Simulation summary

a test of r²SCAN's magnetic order (no splitting calculated) run on Ba4Mn2TaSbO11F (Cm) (remark: not an altermagnet) finished: mean AM spin splitting at the HSE06 level = 0.000 eV
a study of an altermagnet's splitting in HSE06 (with r²SCAN+U's k-mesh correction) run on Fe₂O(PO₄) (I4₁md) (remark: from a coarse k-mesh) finished: mean AM spin splitting at the HSE06 level = 0.296 eV
a test of r²SCAN+U's magnetic order (no splitting calculated) run on Na₆NiO₄ (Cmc2₁) (remark: not an altermagnet, but too close in energy to one to be ranked) finished: mean AM spin splitting at the HSE06 level = 0.000 eV
a test of r²SCAN+U's magnetic order (no splitting calculated) run on BiV₅O₁₀ (P1) (remark: not an altermagnet) finished: mean AM spin splitting at the HSE06 level = 0.000 eV